Simulation summary

Within PBE0-D3(BJ), gaseous SeBr is found to have a dipole moment of 0.23 D, a highest occupied molecular orbital (HOMO) energy of -6.70 eV, a calculated ε<sub>LUMO</sub> − ε<sub>HOMO</sub> of 2.27 eV, a ZPE correction to the electronic energy of 2.0 kJ/mol, a molar entropy under standard conditions of pressure, 298 K of 256 J/(mol K) and a harmonic vibrational frequency of the most intense IR band of 334 cm-1. Within ωB97M-V//ωB97X-D3(BJ), gaseous CrO2F (name: fluorodioxochromium) (remark: not checked against measurements; the double hybrid and the other functionals disagree) is found to have a vertical first electron affinity of 2.83 eV and an adiabatic electron affinity (AEA) of 3.29 eV. Within DFT (r2SCAN), O<sub>S</sub>–F<sub>S</sub> in 2H-molybdenum(IV) sulfide (2H structure, lattice parameters fixed at measured values, net charge +1) (remark: such values missed their lab check, which had only other elements) is found to have a ΔE<sub>B</sub>(Mo 3d) relative to the perfect crystal (initial state, mean of 3 atoms 1.8 Å from the defect centre) of 1.02 eV, a ΔE<sub>B</sub>(S 2p) relative to the perfect crystal (initial state, mean of 6 atoms 3.4 Å from the defect centre) of 0.51 eV and a ΔE<sub>B</sub>(S 2p) relative to the perfect crystal (initial state, mean of 6 atoms 3.6 Å from the defect centre) of 0.52 eV. Within RPBE, a regular Hf-O bond near the interface of amorphous HfO2 on amorphous InGa3Zn2O8 (3.0 Å into the amorphous HfO2 from interface 1, total charge 0, reaction: Hf-O + H2O → Hf-OH + H-O) (remark: one path at one site in one model; may include a change elsewhere in the stack; the reactants have a lower arrangement; the products have a lower arrangement; not checked against measurements) is found to have a reaction energy of 0.35 eV. Within HISS, one added water molecule (whole or as two hydroxyls) in amorphous In-Zn oxide (In:Zn = 1:5) (at a site beside a void where it rests at charge 0 as two hydroxyls, with O bonded to Zn at 1.94 Å, Zn at 1.98 Å, Zn at 2.30 Å, and O bonded to Zn at 1.97 Å, Zn at 2.16 Å, Zn at 2.22 Å, Fermi level at the conduction band minimum, against water vapour) (remark: a learned potential made the glass; not checked against measurements, and a related check on crystals missed; without dispersion; one site in one model) is found to have an energy required to form the defect in charge state 0 of -0.80 eV. An O atom (neighbours Ga at 1.92 Å (which has 4 O), Zn at 1.96 Å (3 O), Zn at 2.00 Å (4 O), Zn at 2.13 Å (4 O); 2.62 Å from the defect) at an O vacancy holding one H (charge +1; as H on metal; the missing O was bonded to 2 In and 2 Zn; nearest metals In at 2.0 Å, Zn at 2.2 Å, In at 2.3 Å, Zn at 2.6 Å and In at 3.4 Å) in a-InGaZnO (In:Ga:Zn = 4:2:3) was studied in HSE06 on r2SCAN geometries (remark: such values missed their lab check; a learned potential made the glass), where its ¹⁷O quadrupolar coupling constant C_Q equals 1.84 MHz and its asymmetry parameter of the nuclear quadrupole interaction equals 0.65. CaNi2P2 (I4/mmm) was studied in RPBE (remark: not checked against measurements), where its (ρ₀λ)_a, constant mean free path equals 14.2 ×10⁻¹⁶ Ω m², its (ρ₀λ)_c, constant mean free path equals 10.3 ×10⁻¹⁶ Ω m² and its product of bulk resistivity and electron mean free path, averaged over current directions, with constant mean free path equals 12.6 ×10⁻¹⁶ Ω m². A surface Ru atom (bonded to 6 Al and 4 Ru, and to 2 F of the adsorbate; 0.1 Å above the adsorbate-free surface's top heavy atom) beside reacted hexafluorobutadiene (split into 3 × F (on Al and Ru) and C4F3 (on Al and Ru)) on bare RuAl(110) (coverage 1.00 per nm²) was studied in RPBE ΔSCF on r2SCAN+rVV10 geometries (remark: its lab check passed, but had no case like this; other products may be lower), where its XPS chemical shift of Ru 3d5/2 from the substrate component equals 0.04 eV. the reaction C<sub>2</sub>H⁺(g) → CH⁺(g) + C(g) (parent molecule: ethynyl radical) was studied in ωB97M-V//ωB97X-D3(BJ) (remark: not checked against measurements), where its ΔE<sub>diss</sub>(0 K) equals 6.69 eV. orthorhombic Lu<sub>3</sub>Ru (Pnma) (r2SCAN cell and atomic positions, with b > a > c) was studied in LAK, where its specific Sharvin conductance, (111) plane equals 0.183 ×10¹⁵ S/m². Within rev-vdW-DF2//r2SCAN+rVV10, a full inhibitor layer of iodoethane (bound by EtI → C2H4* + I* + ½ H2) on bare W(110) (1.48 nm² cell, 2.7 molecules per nm²) (remark: r2SCAN+rVV10 missed its lab check on layers' densities and losses; the first product reacted further) is found to have a mean ΔE<sub>r</sub> per molecule of -2.81 eV and a reaction energy of re-inserting the least stable molecule into the layer of -2.44 eV. Zr<sub>Ni</sub> in fcc nickel was studied in DFT (PBEsol) (remark: the same calculation in RPBE missed its lab check), where its principal value of the isotropic elastic dipole tensor, P (positive = expansive) equals 13.2 eV. e + PH(CF<sub>3</sub>) → CF<sub>3</sub> + PH+ + 2e (dissociative ionization, gas phase) was studied in r2SCAN-D4//ωB97X-D3(BJ) (remark: not checked against measurements), where its thermodynamic energy threshold E<sub>thr</sub> at 0 K equals 13.08 eV. A surface Mo atom (bonded to 10 Mo, and to Cl of the adsorbate; level with the adsorbate-free surface's top heavy atom) beside intact adsorbed HfCl4 on bare Mo(110) (coverage 0.89 per nm²) was studied in r2SCAN ΔSCF on r2SCAN+rVV10 geometries (remark: its lab check passed, but had no case like this), where its Fermi-referenced Mo 3d5/2 XPS binding energy calibrated to a single measured peak equals 227.73 eV, its XPS chemical shift of Mo 3d5/2 from the substrate component equals -0.16 eV, its initial-state contribution to the Mo 3d5/2 core-level shift relative to the substrate peak equals -0.03 eV and its Mo 3d5/2 final-state shift vs. the substrate line equals -0.13 eV. a single Nb adatom on the Si-terminated (10-11) surface of C40-NbSi<sub>2</sub> (unreconstructed surface) was studied in RPBE (remark: the same calculation in r2SCAN missed its lab check on pure metals' adatoms; its lowest form is Nb on Si's site plus Si adatom; a lower path may exist; may depend on the cell's size; may not be converged with the cell's size; uses lower magnetic states in which it wasn't relaxed; another, rearranged cut of this plane is lower; this ideal face wouldn't be stable in equilibrium), where its hopping barrier along [010] equals 1.57 eV, its ΔE<sub>f</sub> + ΔE<sub>m</sub> for diffusive transport along [010], stoichiometric crystal at 300 °C equals 2.24 eV, its migration barrier along [010] relative to the lowest metastable state on the path equals 0.85 eV, its relative saddle energy (path ∥ [010], unreconstructed defect taken as zero) equals 1.06 eV, its migration barrier across [010] equals 2.05 eV and its diffusion activation energy normal to [010], including the defect formation energy, for the stoichiometric crystal at 300 °C equals 2.73 eV. F diffusion in tetragonal MoSi<sub>2</sub> from the subsurface toward the Si-terminated (112) facet (absorbed F (up to 2.15 Å deep) to adsorbed, each in its lowest-energy site, 1.2 atoms/nm²) was studied in RPBE + harmonic transition-state theory on rescaled rev-vdW-DF2 geometries and vibrations (remark: not checked against measurements; a host atom moved far off its site; the saddle leads to a state with a displaced host atom), where its lg(k/s⁻¹) at 200 °C equals 3.5, its lg(k/s⁻¹) at 300 °C equals 5.2 and its lg(k/s⁻¹) at 400 °C equals 6.3.